Computed values

crystal, space group, method, remark, result
NbW2MoSe8, Pmm2, GGA-PBE, "doubtful: the average over energy may be far from the value at the Fermi level itself, and can even change the other way", density of states within about 0.4 eV of the Fermi level 0.267 states/eV per atom
ScAlPAs, Pmm2, GGA-PBEsol, -, lowest optical phonon at the zone centre (negative if imaginary) 75.75 cm⁻¹